DFT results

MACE-MPA-0 (machine-learned potential) gives MgB2GeN4 (I-42m, No. 121) (+1.2% uniaxial strain along [100]) an energy difference ΔE with respect to the unstrained lattice of 0.823 meV atom⁻¹ and a uniaxial stress σ (positive in tension) of 2.572 GPa.